First-principles data

Sc4P3S in Cmmm; r²SCAN; incompressibility: 104 GPa
barium silver silicide Ba2AgSi3 in Fddd; r²SCAN; incompressibility: 55 GPa
La-Rh-Ga compound La2Rh2Ga in C2/c; r²SCAN; incompressibility: 90 GPa
La5Sb3Br in P63/mcm; r2SCAN+rVV10; incompressibility: 63 GPa